Compound & System & Theory & Remark & Leading-edge position of the O K-edge XAS at σ$_{abs}$ = 0.25 Mb [eV] & Intensity-weighted mean energy of the O K-edge absorption (528–548 eV) [eV] & O K-edge XAS peak position (1st of 2 peaks) [eV] & O K-edge absorption peak energy (2nd of 2 peaks) [eV] \\
\hline
amorphous InGaZnO4 & O atom (neighbours Ga at 1.90 Å (which has 4 O), In at 2.18 Å (5 O), In at 2.23 Å (6 O), In at 2.56 Å (6 O)), defect-free, quenched sample 5, 1 eV broadening, energy scale calibrated to ZnO's measured peak & r2SCAN with half a core hole & such values missed their lab check; a learned potential made the glass & 531.87 & 538.38 & 533.3 & 538.7 \\